Rb2PdSnTe4 [I4/mcm, no. 140] by r2SCAN+rVV10 → mean atomic volume 35.0 Å3/atom